First-principles data

Formula; System; Theory; Remark; Base-10 logarithm of the uptake rate on Mo(110) relative to TiO2 at 250 °C
bare Mo(110) versus amorphous TiO2 with 4.1 OH per nm²; "initial uptake of MoCl5 after the inhibitor 3-hexyne (100 Pa; a layer with a one-molecule gap in each cell wherever it stays), precursor at 10 Pa"; transition-state theory on rev-vdW-DF2//r2SCAN+rVV10 (no better than guessing on published processes); "this method missed its lab check on sticking probabilities; first steps on ideal surfaces, not a film's selectivity; one patch of a glass that a learned potential made; this approach missed its lab check on selectivity; uptake on Mo(110) may be too high; uptake on TiO2 is rough"; 0.3